Simulation summary

Ta-Ni-Al compound TaNi$_{2}$Al$_{5}$ in I4/mmm
functional: DFT-PBEsol
C$_{33}$: 234.9 GPa
C$_{44}$: 110.4 GPa
Hill-averaged Poisson ratio: 0.247
aggregate compressional wave velocity V$_{P}$: 6.433 km s⁻¹
v$_{t}$ (polycrystal): 3.728 km s⁻¹
Debye temperature Θ$_{D}$ from the average sound velocity: 514.9 K

Ti-Bi compound TiBi$_{2}$ in Pnma
functional: PET-OMat-S (machine-learned potential)
remark: without LO-TO splitting
maximum zone-center phonon frequency (no LO-TO splitting): 205 cm^-1

Ga$_{3}$BN$_{2}$P$_{2}$ in P3m1
functional: DFT-PBEsol
volume per atom: 14.0 Å³/atom

Ni-Au-Al compound Ni$_{3}$AuAl$_{2}$ in P6/mmm, on the lattice of Ni3AuIn2
functional: PBEsol+DMFT
largest screened d-shell local moment in the paramagnetic phase: 0.139 Bohr magnetons
max. instantaneous d moment: 1.013 Bohr magnetons
quasiparticle mass enhancement 1/Z: 1.467

PbTlIBr$_{2}$ in Cmc2$_{1}$
functional: optPBE-vdW
electron effective mass m*: 0.42 m0

Ni-Cu-Al compound NiCu$_{4}$Al$_{2}$ in R$\bar{3}$m
functional: DFT-PBEsol
ρ$_{calc}$: 7.180 g/cm3
mean nearest-neighbor separation: 2.493 Å
unit-cell parameter a: 2.644 Å
unit cell dimension c: 42.03 Å
average Ni-site bond length (12 nearest neighbors): 2.556 Å

LuTi3N4 in P63/mmc
functional: MACE-MPA-0 (machine-learned potential)
remark: without LO-TO splitting
maximum zone-center phonon frequency (no LO-TO splitting): 607 cm^-1

K$_{3}$NiO$_{2}$ (potassium nickel oxide) in P4$_{2}$/mnm, -2% biaxial strain in the (110) plane
functional: hybrid DFT (HSE06)
maximum atom-resolved spin moment: 0.932 Bohr magnetons

Nb3NiO8 in Cm
functional: hybrid DFT (HSE06)
magnetization M: 0.17 μB/atom

Cu2HgSnS2Te2 in Fmm2
functional: optB88-vdW
calculated band gap: 0.00 eV

Pt5Cu in P4/mmm
functional: hybrid DFT (HSE06)
bulk modulus: 245 GPa

VW$_{2}$Se$_{4}$Te$_{2}$ in P3m1, -3% biaxial strain in the (0001) plane, other dimensions held
functional: rVV10
remark: doubtful
strain energy: 21.46 meV atom⁻¹